Computed values

- TaPd<sub>2</sub>Au in #166: DFT (PBEsol) compression modulus 191 GPa